{"compound": "IrFe5", "space_group": "P4/mmm, #123", "system": "(101) surface, 10.7 Å thick film", "method": "r²SCAN", "magnetic moment [μ_B/atom]": 2.6}
{"compound": "In2CrAlO6", "space_group": "R3", "method": "PBEsol", "magnetic moment [μ_B/atom]": 0.3}
{"compound": "AlCu4Ni2", "space_group": "R3m, #160", "system": "(11-20) surface, 3.8 Å thick film", "method": "PBEsol", "magnetic moment [μ_B/atom]": 0.1}
{"compound": "rutile MoO2", "space_group": "P4_2/mnm, #136", "system": "(101) surface, 5.2 Å thick film", "method": "PBEsol", "magnetic moment [μ_B/atom]": 0.0}
{"compound": "Pd2Co5Fe", "space_group": "P3m1, #156", "system": "(11-20) surface, 5.1 Å thick film", "method": "HSE06", "remark": "doubtful: the cells may be in different spin or electronic states, so their differences needn't come from the stated change", "magnetic moment [μ_B/atom]": 1.7}
{"compound": "AlCo3Mn2", "space_group": "Cmmm, #65", "system": "(010) surface, 17.8 Å thick film", "method": "PBEsol", "magnetic moment [μ_B/atom]": 1.4}
{"compound": "Ni2Co3", "space_group": "R-3m, #166", "system": "(10-11) surface, 4.2 Å thick film", "method": "r²SCAN", "magnetic moment [μ_B/atom]": 1.4}
{"compound": "Ni5CuPt4Ir4", "space_group": "P-1, #2", "method": "HSE06", "magnetic moment [μ_B/atom]": 0.6}
{"compound": "Ni2PtCo2", "space_group": "I4/mmm, #139", "method": "r2SCAN+rVV10", "magnetic moment [μ_B/atom]": 1.1}
{"compound": "Co7Rh3", "space_group": "Amm2, #38", "system": "(110) surface, 5.8 Å thick film", "method": "HSE06", "magnetic moment [μ_B/atom]": 1.7}
{"compound": "CoSbO4", "space_group": "C2/c, #15", "method": "PBEsol", "magnetic moment [μ_B/atom]": 0.3}
{"compound": "TiNaCs2Cl6", "space_group": "Fm-3m, #225", "method": "LDA", "magnetic moment [μ_B/atom]": 0.1}
{"compound": "U4Sb4Bi3As", "space_group": "I-42m, #121", "method": "PBEsol", "magnetic moment [μ_B/atom]": 0.6}
{"compound": "Ag2Au8Cr", "space_group": "P-1, #2", "system": "(010) surface, 9.8 Å thick film", "method": "r²SCAN", "remark": "not the ground state", "magnetic moment [μ_B/atom]": 0.4}
{"compound": "AlCr5", "space_group": "Cmmm, #65", "system": "(100) surface, 8.2 Å thick film", "method": "optB86b-vdW", "remark": "doubtful", "magnetic moment [μ_B/atom]": 0.3}
{"compound": "NiPdPtFe", "space_group": "R3m, #160", "method": "PBEsol", "magnetic moment [μ_B/atom]": 1.0}
{"compound": "RuCo2Ni2Al5", "space_group": "Amm2", "method": "SOGGA", "magnetic moment [μ_B/atom]": 0.0}
{"compound": "PtNiO3", "space_group": "R-3, #148", "system": "(11-20) surface, 5.1 Å thick film", "method": "PBEsol", "remark": "not the ground state", "magnetic moment [μ_B/atom]": 0.2}
{"compound": "AgAuMn", "space_group": "I4mm, #107", "system": "(110) surface, 11.8 Å thick film", "method": "HSEsol", "magnetic moment [μ_B/atom]": 1.5}
{"compound": "Ni8Co4Fe", "space_group": "C2/m, #12", "method": "PBEsol+SOC", "magnetic moment [μ_B/atom]": 1.1}
{"compound": "Cu8Pt3NiCo2", "space_group": "C2, #5", "method": "PBEsol", "magnetic moment [μ_B/atom]": 0.3}
{"compound": "CoNi2Al2", "system": "(001) film, about 7 Å thick (on the ordered crystal's own axes), with Ag for the outermost Ni", "method": "PBEsol+SOC", "magnetic moment [μ_B/atom]": 0.1}
{"compound": "NaCl-type AmAs", "method": "r²SCAN", "magnetic moment [μ_B/atom]": 3.0}
{"compound": "FeLaSi2", "space_group": "Cmcm, #63", "system": "(001) surface, 10.0 Å thick film", "method": "SCAN+rVV10", "magnetic moment [μ_B/atom]": 0.4}